Simulation summary

We ran DFT (PBEsol) on a neutral Cu-on-Al antisite (8-fold site) in IrCu2Al3 (Cmmm) (24-atom cell) and found that its density of electronic states g(E) within roughly 0.4 eV on either side of the Fermi level is 0.246 states/eV per atom.
We ran revTPSS on VTaN2 (P-6) and found that its density of electronic states g(E) within roughly 0.4 eV on either side of the Fermi level is 0.231 states/eV per atom.
We ran DFT (PBEsol) on the neutral Ir_Si defect (5-fold site) in IrLaSi3 (I4mm) (25-atom host supercell) and found that its density of electronic states g(E) within roughly 0.4 eV on either side of the Fermi level is 0.347 states/eV per atom.
We ran DFT (r2SCAN) on orthorhombic NiGe(010) (8.7 Å thick film) and found that its density of electronic states g(E) within roughly 0.4 eV on either side of the Fermi level is 0.511 states/eV per atom.
We ran DFT (LDA) on As substituting for Be in BeCo (Pm-3m) (1 in 16) and found that its density of electronic states g(E) within roughly 0.4 eV on either side of the Fermi level is 0.973 states/eV per atom, its spin polarization ratio near the Fermi energy is -13.83 % and its maximum local spin moment is 0.194 Bohr magnetons.
We ran WC on Pd substituting for Ru in Ru2Pt (Immm) (1 in 18) and found that its density of electronic states g(E) within roughly 0.4 eV on either side of the Fermi level is 0.984 states/eV per atom.
When MoN (P63/mmc) is calculated with DFT (PBEsol), the density of electronic states g(E) within roughly 0.4 eV on either side of the Fermi level is 0.425 states/eV per atom.
We ran DFT (r2SCAN) on ScHf2N3 (Immm) and found that its density of electronic states g(E) within roughly 0.4 eV on either side of the Fermi level is 0.235 states/eV per atom.
We ran DFT (PBEsol) on NiSi (Pmmn) (with +0.75% equibiaxial strain applied parallel to (001)) and found that its density of electronic states g(E) within roughly 0.4 eV on either side of the Fermi level is 0.284 states/eV per atom.
When the neutral P_i defect in In4PAs2Sb (Cmmm) (32-atom host supercell) is calculated with DFT (r2SCAN), the density of electronic states g(E) within roughly 0.4 eV on either side of the Fermi level is 0.358 states/eV per atom.
When AlTaTiC (P-3m1) is calculated with DFT (PBEsol), the density of electronic states g(E) within roughly 0.4 eV on either side of the Fermi level is 0.320 states/eV per atom.
We ran DFT (PBEsol) on the O_B defect (site 1 of 2) in Rh6B2Sn5 (P-62m) (1-in-4 replacement) and found that its density of electronic states g(E) within roughly 0.4 eV on either side of the Fermi level is 0.454 states/eV per atom.
When Mg4Ag5Cd (P4/mmm) is calculated with DFT (r2SCAN), the density of electronic states g(E) within roughly 0.4 eV on either side of the Fermi level is 0.263 states/eV per atom.
We ran PBE+D3(BJ) on the neutral v_S defect (site 3 of 3) in Sn2S3Te (P3m1) (24-atom host supercell) and found that its density of electronic states g(E) within roughly 0.4 eV on either side of the Fermi level is 0.273 states/eV per atom.
We ran DFT (PBEsol) on O substituting for N (site 1 of 3) in HfZr4N5 (C2/m) (1 in 15) and found that its density of electronic states g(E) within roughly 0.4 eV on either side of the Fermi level is 0.330 states/eV per atom.
We ran DFT (LDA) on a vanadium substitutional on titanium in TiNbPb2O6 (P4/mmm) (1-in-4 replacement) and found that its density of electronic states g(E) within roughly 0.4 eV on either side of the Fermi level is 0.236 states/eV per atom, its spin polarization ratio near the Fermi energy is 9.74 %, its net μ_spin per cell is 1.713 Bohr magnetons and its maximum local spin moment is 1.198 Bohr magnetons.
When the Ta_W defect (site 2 of 4) in Re3W4 (I4mm) (25% Ta substitution) is calculated with LAK, the density of electronic states g(E) within roughly 0.4 eV on either side of the Fermi level is 0.648 states/eV per atom.
When Pb substituting for Pt in PtCu3 (Pm-3m) (25% Pb) is calculated with DFT (r2SCAN), the density of electronic states g(E) within roughly 0.4 eV on either side of the Fermi level is 0.251 states/eV per atom.
When Sn substituting for Ti (site 1 of 4) in Ti2CN (Cmmm) (12.5% Sn) is calculated with r2SCAN+rVV10, the density of electronic states g(E) within roughly 0.4 eV on either side of the Fermi level is 0.304 states/eV per atom.
We ran PBE+rVV10L on the neutral v_O defect (site 3 of 3) in IrRu3O8 (C2/m) (24-atom host supercell) and found that its density of electronic states g(E) within roughly 0.4 eV on either side of the Fermi level is 0.606 states/eV per atom.
We ran DFT (PBEsol) on rock-salt ScN (Fm-3m) and found that its density of electronic states g(E) within roughly 0.4 eV on either side of the Fermi level is 0.040 states/eV per atom.
We ran DFT (PBE) on Ga substituting for Al (next to 9 Al and 2 Ru) in RuCuAl12 (Amm2) (1 in 48) and found that its density of electronic states g(E) within roughly 0.4 eV on either side of the Fermi level is 0.412 states/eV per atom.
When the Sb_Si defect (3-fold site) in Si2CGe (R3m) (7.14% Sb substitution) is calculated with DFT (PBEsol), the density of electronic states g(E) within roughly 0.4 eV on either side of the Fermi level is 0.156 states/eV per atom.
We ran DFT (PBE) on Mo4W3 (R3m) (remark: doubtful) and found that its density of electronic states g(E) within roughly 0.4 eV on either side of the Fermi level is 0.563 states/eV per atom.